Computed values

Within DFT-PBEsol, HfNb2TiO8 in Cmm2 (+1.5% biaxial strain in the (010) plane) is found to have a largest spin moment on one atom of 0.589 μB, an energy relative to the unstrained cell of 8.055 meV/atom and a mean in-plane stress, positive in tension of 7.704 GPa.
Within mBJ, rhombohedral KCrSSe in #160 is found to have a largest spin moment on one atom of 2.851 μB.